{"compound": "interstitial hydrogen in amorphous tin zinc oxide (Sn:Zn = 1:2)", "system": "charge state q = -1, hydroxyl with r(O–Zn) = 1.92, 2.06, 2.08 Å and r(H···O) = 1.47 Å to the next O", "method": "r2SCAN", "remark": "a learned potential made the glass; this method's wavenumbers just missed their lab check", "ν_O-H (harmonic) [cm-1]": 2837, "length of the O–H bond [angstrom]": 1.007, "Bader charge of H [e]": 0.65}
{"compound": "H interstitial in amorphous In-W-Zn-O (In:W:Zn = 3:1:2)", "system": "in charge state -1, bonded as H–O(Zn)2(In) with O–Zn 2.15, 2.17 Å and O–In 2.19 Å, next O 1.97 Å from H", "method": "r2SCAN", "remark": "a learned potential made the glass; this method's wavenumbers just missed their lab check", "ν_O-H (harmonic) [cm-1]": 3492, "length of the O–H bond [angstrom]": 0.977, "Bader charge of H [e]": 0.57}